{"formula": "HfZrNi₂Cu₂Al₂", "sg": "P3m1, #156", "case": "1:1 superlattice", "xc": "PET-OMat-S (machine-learned potential)", "ΔH_f [eV atom⁻¹]": -0.5}
{"formula": "MnCdSe₂", "sg": "P3̄m1, #164", "case": "1:1 superlattice", "xc": "DFT (PBEsol)", "ΔH_f [eV atom⁻¹]": -0.3}
{"formula": "ScGaGeTe", "sg": "P2₁/m, #11", "case": "2:2 superlattice", "xc": "PET-OMat-S (machine-learned potential)", "ΔH_f [eV atom⁻¹]": -0.5}
{"formula": "MoPdCoNiGe₂", "sg": "P4mm, #99", "case": "1:1 superlattice", "xc": "PET-OMat-S (machine-learned potential)", "ΔH_f [eV atom⁻¹]": -0.2}
{"formula": "ZrPdPtSiGe", "sg": "C222, #21", "case": "1:1 superlattice", "xc": "DFT-LDA", "ΔH_f [eV atom⁻¹]": -0.7}
{"formula": "AgCu₂I₂Br₂", "sg": "Cmm2, #35", "case": "1:1 superlattice", "xc": "DFT (PBEsol)", "ΔH_f [eV atom⁻¹]": -0.4}
{"formula": "NbIrSi", "sg": "F4̄3m, #216", "xc": "RPA@r2SCAN", "ΔH_f [eV atom⁻¹]": -0.7}
{"formula": "Ti2Mn", "sg": "I4/mmm", "xc": "r2SCAN meta-GGA", "ΔH_f [eV atom⁻¹]": 0.0}
{"formula": "HfLi₂AgAuHg", "sg": "Pm, #6", "case": "1:1 superlattice", "xc": "HSE06 hybrid DFT", "ΔH_f [eV atom⁻¹]": -0.2}
{"formula": "MnNi₄Cu₃", "sg": "P4/mmm, #123", "xc": "PET-OMat-S (machine-learned potential)", "ΔH_f [eV atom⁻¹]": 0.0}
{"formula": "Ti₂MgZnGa₂", "sg": "P3̄m1, #164", "case": "2:2 superlattice", "xc": "PET-MAD-S 1.6 (machine-learned potential)", "ΔH_f [eV atom⁻¹]": -0.3}
{"formula": "CsMnBr₃", "sg": "P6₃/mmc, #194", "xc": "DFT (PBEsol)", "remark": "not the ground state", "ΔH_f [eV atom⁻¹]": -1.3}